According to DFT-HSE06, the (010) surface of UReB4 (No. 65) (13.9 Å thick film) has an E_vac − EF of 3.11 eV.
At the rVV10 level, a V(W)^{0} center (site 2 of 2) in ordered Ta0.5Nb0.5WS4 (No. 156) (36-atom simulation cell, with respect to the elemental phases) shows a formation enthalpy of 4.82 eV.
According to MACE-MPA-0 (machine-learned potential), LaAgO (No. 129) has an enthalpy of formation of -2.10 eV atom⁻¹.
According to DFT-HSE06, YAu2Al2 (No. 139) (remark: doubtful: it includes the strain energy of another functional's geometry) has an enthalpy of formation of -0.76 eV atom⁻¹.